Computed values

1. α-cristobalite SiO2(101) surface with 4.9 single silanol groups per nm², B atom (in BClH2N; bonded to N and Cl, and to O of the surface) of the adsorbed product of the step O-BCl2* + NH3 → O-BCl(NH2)* + HCl (earlier: BCl3 binds at O-H and loses Cl as HCl), coverage 0.61 per nm²: r2SCAN ΔSCF on r2SCAN+rVV10 geometries (remark: its lab check passed, but had no case like this; the product may have lower forms) core-level B 1s binding energy (from the vacuum level of the adsorbate-free surface, calibrated to one measured line) 198.48 eV
2. clean (111) surface of copper, B atom (bonded to 3 H, and to 3 Cu of the surface) of intact adsorbed BH3, coverage 1.14 per nm²: RPBE ΔSCF on r2SCAN+rVV10 geometries (remark: its lab check passed, but had no case like this) core-level B 1s binding energy (from the Fermi level, calibrated to one measured line) 188.21 eV
3. (2×2)-O_hcp/Ru(0001) at θ_O = 0.25, B atom (in B2H5; bonded to 3 H and B, and to 2 Ru of the surface; one of 2 alike) of reacted B2H6 (split into B2H5 (on Ru) and H (on Ru)), coverage 0.99 per nm²: PBEsol ΔSCF on r2SCAN+rVV10 geometries (remark: its lab check passed, but had no case like this; other products may be lower) core-level B 1s binding energy (from the Fermi level, calibrated to one measured line) 188.98 eV
4. a-InGaZnO4 functionalized with OH at 6.9 groups/nm², B atom (in B2H5; bonded to 4 H and B) of reacted B2H6 (split into B2H5 (on O) and H (on Ga)), coverage 0.86 per nm²: r2SCAN ΔSCF on r2SCAN+rVV10 geometries (remark: its lab check passed, but had no case like this; one small patch, and a learned potential made the glass; the surface is metastable, as it has a lower form; other products may be lower) core-level B 1s binding energy (from the vacuum level of the adsorbate-free surface, calibrated to one measured line) 194.73 eV
5. bare Si(100), with buckled dimers (p(2×2)), B atom (in C2H6B; bonded to 2 C, and to Si of the surface) of reacted BMe3 (split into C2H6B (on Si) and CH3 (on Si)), coverage 0.85 per nm²: HSE06 ΔSCF on r2SCAN+rVV10 geometries (remark: its lab check passed, but had no case like this; other products may be lower; less sure, as electrons probably drifted into a level that the hole pulls down) core-level B 1s binding energy (from the vacuum level of the adsorbate-free surface, calibrated to one measured line) 194.34 eV
6. bare Pnma-NiSi(010) (shortest cell edge along b), B atom (in B2H5; bonded to 4 H and B) of reacted B2H6 (split into B2H5 (on Ni and Si) and H (on Si)), coverage 0.89 per nm²: PBEsol ΔSCF on r2SCAN+rVV10 geometries (remark: its lab check passed, but had no case like this; the thin slab distorts; the surface is metastable, as it has a lower form; other products may be lower) core-level B 1s binding energy (from the Fermi level, calibrated to one measured line) 189.37 eV
7. Ir(111), with a quarter layer of O in fcc hollows (2×2), B atom (in B2H4; bonded to 4 H and B) of reacted B2H6 (split into B2H4 (on Ir and O) and 2 × H (on Ir)), coverage 0.98 per nm²: RPBE ΔSCF on r2SCAN+rVV10 geometries (remark: its lab check passed, but had no case like this; other products may be lower) core-level B 1s binding energy (from the Fermi level, calibrated to one measured line) 188.47 eV